Calculated properties

Formula; Space group; Functional; Formation energy per atom [eV atom⁻¹]
Mg5ZnS2Te4; P3m1; PBEsol; -0.9
ordered Ba0.5Ca0.5InAs0.5P0.5; No. 12; r2SCAN; -0.8